Crystal	Space group	expt.	Theory	Remark	Formation enthalpy [eV/atom]
La6InPb2	P-62m, hexagonal	-	r2SCAN+SOC	-	-0.6
W6Mo	I4/mmm, tetragonal	-	HSE06	doubtful: it includes the strain energy of another functional's geometry	0.0
Co4FePtNi12	P-1, triclinic	-	HSE06	doubtful: it includes the strain energy of another functional's geometry	-0.1
Pd2ZnIn	Fm-3m, cubic	-	r²SCAN	-	-0.6
L12 AuCu3	Pm-3m	formation enthalpy -26.8 kJ/mol (L12)	WC	doubtful: it includes the strain energy of another functional's geometry	0.0
HfTa2NbC4	R3m, rhombohedral	-	r²SCAN	-	-0.8
BaCa2Au2	Cmc21, orthorhombic	-	r2SCAN+SOC	doubtful: it includes the strain energy of another functional's geometry	-0.7
AgGaTe2	R3m, rhombohedral	AgGaTe2 (I-42d): formation enthalpy -119.6 kJ/mol (298 K, EMF)	PBEsol+D3	doubtful: it includes the strain energy of another functional's geometry	-0.1
La8AsP2NS3	C2/m, monoclinic	-	r²SCAN	-	-1.9
Ag6Ga4Al2Se9S3	P1	-	PBEsol	-	-0.5
HfZr2CN2	I4/mmm	-	MS-B86bl	doubtful: it includes the strain energy of another functional's geometry	-1.5
Ru4Ni	Immm, orthorhombic	-	LDA	doubtful: it includes the strain energy of another functional's geometry	0.1
Hf3CdHg2Ga6	C2/m	-	LDA	doubtful: it includes the strain energy of another functional's geometry	-0.3
BiO2	C2/c, monoclinic	-	vdW-DF2	doubtful: it includes the strain energy of another functional's geometry	-1.1
La3Pt3Ge	P-1, triclinic	-	r²SCAN	-	-1.2
Zr4RuAlC2	P-6m2	-	HSE06	doubtful: it includes the strain energy of another functional's geometry	-0.7